formula	case	method	remark	result
CCCHCHO(a) → CCCHCO(a) + H(a) on the Cu(111) facet	-	rev-vdW-DF2	not checked against measurements	ΔE of reaction with adsorbates at infinite separation 0.84 eV
organosilicate glass (SiCOH) with two methyl groups to three Si (modelled as Si27C18O45H54)	reaction Si-O + HF → Si-F + H-O of one molecule with one Si-O bond, at one 1.64 Å bond picked for a low transition state, with the attacked Si bonded to 3 O and 1 C, and the leaving O to 2 Si at an angle of 127° to the bond	r2SCAN on r2SCAN+rVV10 geometries	the same calculation in r2SCAN+rVV10 missed its lab check on reaction energies; the glass is a bond-switching model	reaction energy relative to the gas-phase molecule and the pristine glass (negative = exothermic) -0.50 eV
SiH2Cl_ads → SiH2_ads + Cl_ads on silicon-terminated Mo5Si3(110)	-	optB88-vdW//rev-vdW-DF2	not checked against measurements	ΔE of reaction with adsorbates at infinite separation -0.15 eV
amorphous SiO2 surface with an OH density of 4.1 nm⁻²	reaction O-H* + MoO2Cl2 → O-MoO2Cl* + HCl at a full inhibitor layer of butanoic acid (bound by nPrCOOH + OH* → C4H7O2* + H2O; 3.4 per nm²), 1.45 nm² cell	ωB97M-V//r2SCAN+rVV10	not checked against measurements; one patch of a glass that a learned potential made; the separated products may be too high; the slab has a lower form	reaction energy from the separated reactants to the separated products 0.55 eV
amorphous TiO2 surface with an OH density of 4.1 nm⁻²	reaction O-[C4H12NSi]* + MoCl5 → O-MoCl4* + [C4H12NSi]Cl* at a full inhibitor layer of bis(dimethylamino)dimethylsilane (bound by SiMe2(NMe2)2 + H* → SiC4H12N* + C2H7N; 2.0 per nm²), less one molecule per cell,, 1.46 nm² cell	rev-vdW-DF2//r2SCAN+rVV10	not checked against measurements; one patch of a glass that a learned potential made	reaction energy with the products still adsorbed, referenced to the separated reactants -0.66 eV
hydrogen-terminated Si(001)-2×1 surface, in-plane strain −3.0% (positive = tensile)	reaction BH3(g) + H* → BH2* + H2(g) (exchange with a surface group; the two bonds swap partners) at a surface Si atom, 2.22 nm² cell	HSE06-D3(BJ)//r2SCAN+rVV10	not checked against measurements; other bonds change too	reaction energy from separated reactants to separated products -0.14 eV
bare C54-TiSi2(001)	reaction SiMe3(NMe2) → SiMe3* + NMe2* (with further changes of bonds; SiMe3(NMe2) = (dimethylamino)trimethylsilane), 1.57 nm² cell	rev-vdW-DF2//r2SCAN+rVV10	not checked against measurements; other bonds change too; the slab has a lower form	annealed-surface reaction energy, separated reactants to adsorbed products -1.32 eV
CH3O(a) → CH3(a) + O(a) on the Ru(10-11) facet	-	RPBE//rev-vdW-DF2	not checked against measurements	ΔE of reaction with adsorbates at infinite separation -0.81 eV
the reaction CH3CH2OH* + Cl* → CH3CH2O* + HCl* on Rh(111) precovered with 6.0 Cl per nm²	1.01 nm² cell	rev-vdW-DF2	not checked against measurements	ΔE of reaction with adsorbates at infinite separation 1.02 eV
the reaction CCCC* → 2 C2* on Si-terminated PtSi(011) (axes b < a < c)	-	r2SCAN+rVV10//rev-vdW-DF2	not checked against measurements	ΔE of reaction with adsorbates at infinite separation 2.22 eV
the reaction TiHCpCl2* → TiCpCl2* + H* on Al-terminated γ-TiAl(110)	-	RPBE//rev-vdW-DF2	this method puts whole depositions too far uphill; may include the slab's own magnetism	ΔE of reaction with adsorbates at infinite separation -0.26 eV
non-crystalline Si3N4 with surface concentrations [NH2] = 4.3 nm⁻² and [NH] = 4.3 nm⁻²	etch step (*N)3SiF + HF(g) → (*N)2SiF2 + *NH (HF breaking the Si-N back bond), at the Si that starts bonded to F at 1.61, N at 1.74, N at 1.74 and N at 1.75 Å, whose 1.75 Å bond breaks, 1.16 nm² cell	HSE06-D3(BJ)//r2SCAN+rVV10	not checked against measurements; its edge-sharing tetrahedra may be unusually reactive; one patch of a glass that a learned potential made; one site of one small amorphous model; the surface is metastable, as it has a lower form	E_rxn (product minus isolated reactants) 0.60 eV